DFT results

Within PBE0-D3(BJ)/SMD//B3LYP-D4, the aqueous cleavage of the Si-Ge bond of Si(GeH3)(OH)2-GeH3 (a cluster model of SiGe) by water (1 further explicit water, in pure water, direct path with no adduct) (remark: this method missed its lab check) is found to have a complexation free energy at 25 °C (reactant complex minus separated reactants) of 8.7 kJ mol⁻¹, a ΔG_TS1 vs. isolated reactants (Si-O forms, Si-Ge breaks, H transfer, 25 °C) of 89.1 kJ mol⁻¹, a ΔG(separated reactants → intermediate) at 25 °C, with the bond cleaved and a new substituent on the central atom of 80.9 kJ mol⁻¹, a G_rel of the 2nd TS (H transfer, 25 °C, reference: reactants at infinite separation) of 82.0 kJ mol⁻¹ and a relative Gibbs energy of the post-reaction complex (25 °C, separated reactants as zero) of -70.4 kJ mol⁻¹.
the water-phase oxidation of Si-H in SiH2(NH2)-H, a model cluster for hydrogen-rich nitride or for polysilazane, by H2O2 (3 further explicit waters, etchant at 1 mol/L, multistep oxidation) was studied in r2SCAN-D4/SMD//B3LYP-D4 (remark: this method missed its lab check), where its complexation free energy at 25 °C (reactant complex minus separated reactants) equals 12.2 kJ mol⁻¹, its Gibbs free energy of the intermediate (adduct) relative to the separated reactants at 25 °C equals -28.8 kJ mol⁻¹, its Gibbs free energy of TS2 (H–O bond formation, Si–H and O–O bond cleavage) relative to the separated reactants at 25 °C equals 17.7 kJ mol⁻¹ and its relative Gibbs energy of the post-reaction complex (25 °C, separated reactants as zero) equals -451.0 kJ mol⁻¹.